Task: estimate the rev-vdW-DF2 result for EtSH adsorbed on Ru(0001), with a quarter layer of O in hcp hollows (2×2) (0.99 intact molecules per nm²).
Answer: d_min(S_ads-Ru_surf) 2.41 angstrom